Compound & Symmetry & Case & expt. & Functional & Remark & Result \\
\hline
Si2N2O & Cmc21 & Ge on Si's site, charge -1, spin 1/2, about C1 symmetry, nucleus: N with 2 Si at 1.69 to 1.70 Å and 1 Ge at 1.89 Å, 1.89 Å from the atom with the most spin & - & HSE06 hybrid DFT & this charge is never the stable one & principal ¹⁴N hyperfine value (smallest in size) 23.1 MHz; principal ¹⁴N hyperfine value (middle in size) 23.2 MHz; principal ¹⁴N hyperfine value (largest in size) 29.4 MHz; core-polarization part of the isotropic ¹⁴N hyperfine coupling -1.46 MHz \\
Ru(0001) (clean) vs. a-SiO$_{2}$ (4.1 OH nm⁻²) & - & initial uptake of (1-ethyl-1,4-cyclohexadiene)(ethylbenzene)ruthenium after the inhibitor acetylacetone (enol) (100 Pa; a layer with a one-molecule gap in each cell wherever it stays), at 10 Pa precursor & - & transition-state theory on rev-vdW-DF2//r2SCAN+rVV10 (no better than guessing on published processes) & this method missed its lab check on sticking probabilities; first steps on ideal surfaces, not a film's selectivity; one patch of a glass that a learned potential made; the limits are for a further step that takes 1 s or no time; the reference surface relaxed to a lower form; the slab has a lower form; this approach missed its lab check on selectivity; uptake on Ru(0001) is rough; uptake on SiO2 is rough & lower limit of log10 of the uptake rate on Ru(0001) over that on SiO2 (150 °C) -20.5; lower limit of log10 of the uptake rate on Ru(0001) over that on SiO2 (250 °C) -16.3; lower limit of log10 of the uptake rate on Ru(0001) over that on SiO2 (350 °C) -13.4; upper limit of log10 of the uptake rate on Ru(0001) over that on SiO2 (150 °C) -14.4; upper limit of log10 of the uptake rate on Ru(0001) over that on SiO2 (250 °C) -8.5; upper limit of log10 of the uptake rate on Ru(0001) over that on SiO2 (350 °C) -6.2 \\
hydroxyl-covered (0001) face of alpha-Al$_{2}$O$_{3}$ with 15.3 bridged OH groups/nm² & - & band of the bend of OH bonded to two Al and Hf (mixed with the skeletal bend at CH bonded to two C; the 3rd highest in wavenumber of 3 such; 3 modes per cell) at the reacting site after the step O-H* + Hf(MeCp)2Me(OMe) → O-Hf(MeCp)2(OMe)* + CH4, simulation cell of 1.4 nm² & - & r2SCAN+rVV10 & the product may have lower forms & share of the named motion in the band 54 % \\
Sn-doped polar orthorhombic (Pca2_1) ZrO$_{2}$ with Sn on 6.25% of the cation sites and uncompensated vacancies on 3.12% of the O sites & - & cell and ions relaxed to zero stress, single Zr$_{30}$Sn$_{2}$O$_{62}$ SQS cell, single-domain state, 1 along the long axis, 3 along P measured from the fluorite phase & - & r2SCAN meta-GGA & not checked against measurements & elastic constant C11 313 GPa; elastic constant C22 341 GPa; elastic constant C33 346 GPa; elastic constant C23 115 GPa; elastic constant C13 88 GPa; elastic constant C12 110 GPa \\
β-Si$_{3}$N$_{4}$ & - & Ge atom occupying a N lattice site (GeN), charge +2, spin 1/2, on the N site with 3 Si at a mean 1.73 Å, about C1 symmetry, nucleus: N with 3 Si at 1.70 to 1.75 Å, 2.83 Å from the atom with the most spin & - & r2SCAN on HSE06 geometries & this charge is never the stable one; in a test radical the isotropic part was over 25% off the all-electron value & isotropic ¹⁴N hyperfine coupling a 17.3 MHz; axial ¹⁴N hyperfine coupling b (A∥ = a + 2b) 5.75 MHz \\
zinc-blende BAs & - & Mg atom occupying a B lattice site (MgB), in the q = -1 charge state & - & HSE06 (partly with r2SCAN force constants) + T-matrix & not checked against measurements & resonant phonon-scattering frequency 3.2 THz \\
magnesium nickel germanide MgNiGe & Pnma & (100) single crystal, transport along [010], fully diffuse surface scattering (p = 0) & - & r2SCAN + a Boltzmann size-effect model & not checked against measurements; its bulk resistivity comes from a calculation that missed its lab check & thin-film resistivity at 295 K (5 nm thick) 20.3 μΩ cm; thin-film resistivity at 295 K (10 nm thick) 16.4 μΩ cm; thin-film resistivity at 295 K (20 nm thick) 14.4 μΩ cm \\
titanium silicide TiSi$_{2}$ & Fddd & (111) surface, outer planes as cut: Si/Si/Ti/Ti at depths of 0.0/0.9/1.3/2.2 Å, axes: 4.8 × 8.3 × 8.5 Å & TiSi2 (Fddd): work function = 4 eV (approximate mid-value of reported values) & rev-vdW-DF2 & not checked against measurements & work function 4.7 eV \\
gas-phase dissociative electron attachment e⁻ + GaEt2 → GaEt + C2H5⁻ & - & - & - & ωB97M-V//ωB97X-D3(BJ) & not checked against measurements & thermochemical threshold energy at 0 K 1.44 eV \\
a-InGaZnO$_{4}$ (cooling rate 3 K/ps) & - & Zn atom (bonded to 4 O; 3.98 Å from the defect) at interstitial H (charge +1; as a hydroxyl; nearest metals In at 2.3 Å, Zn at 2.4 Å, Zn at 2.4 Å, Ga at 2.7 Å and In at 2.8 Å) & - & LAK on r2SCAN geometries & such values missed their lab check; a learned potential made the glass; includes a lasting rearrangement of the glass & quadrupole coupling C_Q of ⁶⁷Zn 13.4 MHz \\
Rh(acac)(CO) + NH$_{3}$ → RhH(acac)(NH$_{2}$)(CO) (gas-phase oxidative addition) & - & acac: acetylacetonate & - & ωB97X-D3(BJ) & a species has a lower, rearranged form & Hirshfeld charge on the Rh in the product 0.43 e \\
Al-terminated γ-TiAl(110) bearing a CH$_{3}$CH(CH$_{2}$)CH$_{3}$ adlayer & - & A = 1.37 nm² & - & r2SCAN+rVV10//rev-vdW-DF2 & not checked against measurements; the surface itself rearranges; at best metastable in rev-vdW-DF2; may be far too high, as forms that rebuild the surface were set aside; the slab's lower magnetic state isn't used & mean formation energy per adsorbate (6.6 per nm², against CH4(g) and H2(g)) 3.76 eV \\
a-MoO$_{3}$ with 4.1 OH/nm² (Mo native oxide model) & - & reaction OH* + H2 → H* + H2O, supercell area of 1.46 nm² & - & r2SCAN+rVV10 & one patch of a glass that a learned potential made & H-O distance at the transition state (a bond that the reaction forms) 1.27 Å; Mo-H distance at the transition state (a bond that the reaction forms) 1.86 Å; H-H distance at the transition state (a bond that the reaction breaks) 0.93 Å; Mo-O distance at the transition state (a bond that the reaction breaks) 1.99 Å; lower bound on the transition state's imaginary frequency 605 cm-1; zero-point correction to the transition-state energy (relative to the separated reactants) 0.13 eV \\
Si–N bond cleavage in the silicon nitride cluster model Si(NH$_{2}$)$_{3}$-NH$_{2}$ by HF with acetic acid in aqueous solution & - & reactants plus 3 explicit H2O, preformed etchant complex conc. 1 M, associative mechanism & - & ωB97M-V/SMD//B3LYP-D4 & this method missed its lab check & electronic energy of the third intermediate relative to the separated reactants (adduct) -125.7 kJ/mol; electronic energy of the fourth transition state relative to the separated reactants (H transfer) -126.5 kJ/mol; electronic energy of the fourth intermediate relative to the separated reactants (adduct) -141.1 kJ/mol; electronic energy of the fifth transition state relative to the separated reactants (H transfer) -125.7 kJ/mol; electronic energy of the fifth intermediate relative to the separated reactants (adduct) -202.4 kJ/mol; electronic energy of the sixth transition state relative to the separated reactants (Si-N breaks) -150.1 kJ/mol \\
the reaction Al(C2H5)Br* → Al(C2H5)* + Br* on Al/Sc-terminated Al3Sc(111) & - & - & - & r2SCAN+rVV10//rev-vdW-DF2 & the same calculation in rev-vdW-DF2 missed its lab check & activation barrier from the adsorbed reactant 0.09 eV \\
two-atom system of uncharged Ne and Ga in free space & - & CM-frame energies, classical scattering off the repulsive wall of the lowest electronic state found & - & scalar-relativistic MP2 & not checked against measurements & momentum-transfer cross section (at 100 eV) 2.70 Å² \\